orthorhombic Ga3AlP2As2 (space group Fmm2) was studied in r2SCAN meta-GGA, where its cell length a equals 7.865 angstrom, its unit-cell parameter b equals 7.867 angstrom, its c-axis lattice parameter equals 11.13 angstrom, its mass density equals 4.320 g/cc, its average distance from each atom to its closest neighbor equals 2.395 angstrom and its smallest first-neighbour distance of gallium equals 2.381 angstrom.

Within r2SCAN meta-GGA, Cu2HgSnS2Se2 (space group Fmm2) is found to have a cell length a of 8.082 angstrom, a unit-cell parameter b of 8.092 angstrom, a c-axis lattice parameter of 11.23 angstrom, a mass density of 6.044 g/cc, an average distance from each atom to its closest neighbor of 2.390 angstrom and an average distance between Se and its 4 nearest neighbours of 2.522 angstrom.